First-principles data

Q: What does PBEsol+D3(BJ) give for AgSnSb (F-43m) (+0.75% uniaxial strain along [001])?
A: The lowest optical-branch frequency at the BZ center (negative for an imaginary mode) is 81.53 cm^-1.